Simulation summary

Formula & Symmetry & Case & Theory & Remark & Result \\
\hline
CaZrO₃ (calcium zirconate) & R3c, rhombohedral & (112̄0)-oriented surface, d_slab = 11.3 Å & HSE06 & - & computed band gap 5.24 eV \\
BeHg₃Te₄ & Amm2, orthorhombic & Bi_Te center (next to 1 Be and 3 Hg), on 1 of 16 sublattice sites & HSE06 & - & computed widest gap near the Fermi level 0.394 eV; computed gap between filled and empty levels 0.000 eV \\
Pt10In5Ga & P2/m & - & PBEsol & - & volume 16.3 Å³ per atom \\
(112̄0) BaCu₂Al surface & R3̄m, rhombohedral & d_slab = 12.8 Å & WC & doubtful & density of states within about 0.2 eV of the Fermi level 0.770 states/eV per atom \\
TaNbInC & P6̄m2, hexagonal & neutral Taᵢ center, 32-site supercell, all Δμ = 0 relative to the elemental phases & HSE06 & doubtful: it includes the strain energy of another functional's geometry & defect formation energy 6.83 eV \\
InAsO₄ (indium arsenate) & Cmcm, orthorhombic & Pb_In center, on 1 of 8 sublattice sites & MS-PBEl & - & net spin moment of the cell 0.926 μB; largest spin moment on one atom 0.261 μB \\
(110) MoRh₃Al₂ surface & P4/mmm, tetragonal & d_slab = 8.1 Å & MACE-MPA-0 (machine-learned potential) & - & surface energy 2.11 J/m² \\
In₂ZrCl₆ & C2/m, monoclinic & - & HSE06 & doubtful & hole mass (harmonic mean over directions) 0.932 m_e \\
CaMgP₂Te₅Se & P1, triclinic & - & r²SCAN+D3(BJ) & - & energy of mixing from CaMgP2Se6 and CaMgP2Te6 in the R3 structure 6.169 meV/atom \\
(100) TiPtNiZn surface & I4̄m2, tetragonal & d_slab = 5.7 Å & rMS-RPBEl & doubtful: it includes the strain energy of another functional's geometry & surface energy 2.10 J/m² \\
In5GaAs4Sb2 & Pmm2 & neutral In vacancy (site 1 of 5), 24-atom cell, from the pure elements & r²SCAN+D3(BJ)-ATM & - & defect formation energy 3.90 eV \\
(101̄1) Y₄Ir₂Pd surface & R3̄m, rhombohedral & d_slab = 8.2 Å & rVV10 & - & work function 3.11 eV \\
Rb₃KZn₂Ge₂ & Pm, monoclinic & neutral V_Ge center (site 2 of 2), 32-atom host supercell & PBEsol & doubtful & net spin moment of the cell 0.500 μB; largest spin moment on one atom 0.017 μB \\
(010) Ca₂N₂S surface & C2/c, monoclinic & d_slab = 7.7 Å & LDA & doubtful: it includes the strain energy of another functional's geometry & surface energy 0.83 J/m² \\
(100) BaPdCuSb₂ surface & P4/nmm, tetragonal & d_slab = 7.0 Å & HSE06 & - & density of states within about 0.2 eV of the Fermi level 0.572 states/eV per atom \\
MgBeHg₈S₄Se₆ & C2, monoclinic & - & SevenNet-0 (machine-learned potential) & - & transverse speed of sound in a polycrystal 1.344 km/s; elastic Debye temperature 149.8 K \\